r²SCAN run on Ba₂GeF₈ (C2/m, #12) (remark: has imaginary modes) finished: electronic permittivity = 2.29, refractive index = 1.51, birefringence = 0.029, reflectance below the gap = 0.042, electronic polarisability = 12.0 Å³ per formula unit, highest polar longitudinal frequency = 684 cm-1